DFT results

* FrCoAlF₆ [Imma]: r2SCAN+U average QTAIM atomic volume of Fr 38.5 Å3, average QTAIM atomic volume of Co 9.1 Å3, average QTAIM atomic volume of Al 3.0 Å3, average QTAIM atomic volume of F 13.7 Å3
* LaRhIn [P-62m]: DFT-r2SCAN average QTAIM atomic volume of La 22.1 Å3, average QTAIM atomic volume of Rh 24.9 Å3, average QTAIM atomic volume of In 22.7 Å3
* Mg₁₄CrAl [P-6m2]: DFT-r2SCAN average QTAIM atomic volume of Mg 15.7 Å3, average QTAIM atomic volume of Cr 57.4 Å3, average QTAIM atomic volume of Al 51.7 Å3
* Ni₃Pt₇ [P-1]: DFT-r2SCAN average QTAIM atomic volume of Ni 10.1 Å3, average QTAIM atomic volume of Pt 15.9 Å3
* Cs₂FeF₅ [P4/mmm]: r2SCAN+U average QTAIM atomic volume of Cs 34.4 Å3, average QTAIM atomic volume of Fe 7.2 Å3, average QTAIM atomic volume of F 15.6 Å3
* Cu2ZnGaS4 [I-42m]: DFT-r2SCAN average QTAIM atomic volume of Cu 13.3 Å3, average QTAIM atomic volume of Zn 12.9 Å3, average QTAIM atomic volume of Ga 12.5 Å3, average QTAIM atomic volume of S 24.0 Å3
* La₂YSnC [P4/mmm]: DFT-r2SCAN average QTAIM atomic volume of La 24.4 Å3, average QTAIM atomic volume of Y 18.7 Å3, average QTAIM atomic volume of Sn 48.2 Å3, average QTAIM atomic volume of C 18.8 Å3
* HfZr₃Ag₂ [P4mm]: DFT-r2SCAN average QTAIM atomic volume of Hf 19.6 Å3, average QTAIM atomic volume of Zr 18.8 Å3, average QTAIM atomic volume of Ag 24.0 Å3
* YPd3Sb2 [C2/m]: DFT-r2SCAN average QTAIM atomic volume of Y 16.8 Å3, average QTAIM atomic volume of Pd 19.6 Å3, average QTAIM atomic volume of Sb 23.1 Å3
* ScV2O6 [Cm]: r2SCAN+U average QTAIM atomic volume of Sc 8.9 Å3, average QTAIM atomic volume of V 6.7 Å3, average QTAIM atomic volume of O 13.1 Å3
* Ba₂RhO₃F [P4/nmm]: DFT-r2SCAN average QTAIM atomic volume of Ba 23.3 Å3, average QTAIM atomic volume of Rh 12.2 Å3, average QTAIM atomic volume of O 12.6 Å3, average QTAIM atomic volume of F 15.8 Å3
* Ag₆SiF₁₂ [R-3]: DFT-r2SCAN average QTAIM atomic volume of Ag 18.5 Å3, average QTAIM atomic volume of Si 2.4 Å3, average QTAIM atomic volume of F 13.3 Å3